DFT-PBEsol predicts that In2Li4SbAs (space group #51) (m/n superlattice, m = 2, n = 2) has a mean nearest-neighbour (NN) distance of arsenic for a coordination number of 8 of 2.730 angstrom.

DFT-PBEsol gives Mn2AsP (space group #26) (m/n superlattice, m = 1, n = 1) a mean nearest-neighbour (NN) distance of arsenic for a coordination number of 8 of 2.469 angstrom.